Simulation summary

Task: estimate the r2SCAN meta-GGA result for BaCaF5 (Pmmm, No. 47).
Answer: log moment slope with log volume 0.05 and hydrostatic bulk modulus 69.1 GPa